Calculated properties

According to r²SCAN, CuNbO3 [P21/c, no. 14] has a modulus of hydrostatic compression of 181 GPa.